compound & space group & system & method & result \\
\hline
AlB2-type HfB2 & P6/mmm & +3% uniaxial strain along [11-20] & DFT-r2SCAN & lowest ω$_{opt}$(Γ) (< 0 if imaginary) 424.8 cm^-1 \\
BaMg$_{3}$O$_{4}$ & Pm$\bar{3}$m, #221 & - & mTASK & CBM effective mass 0.34 m_e \\